Simulation summary

* InGaZnO4 with an amorphous structure, Ga atom (bonded to 4 O; 3.62 Å from the defect) at an O vacancy (charge 0; the missing O was bonded to 2 In and 1 Zn; nearest metals In at 1.8 Å, In at 1.8 Å, Zn at 2.9 Å, Zn at 3.4 Å and Ga at 3.6 Å): r2SCAN (remark: such values missed their lab check; a learned potential made the glass) ⁷¹Ga C_Q 16.1 MHz, electric field gradient asymmetry parameter 0.27